## BaLaBiCl8 (C2, #5), -1% axial strain in the [010] direction
vdW-DF-C09 results
hole mass (harmonic mean over directions): 1.637 m_e

## K3ScCl6 (Fm-3m, #225)
r²SCAN results
remark: doubtful
hole mass (harmonic mean over directions): 2.223 m_e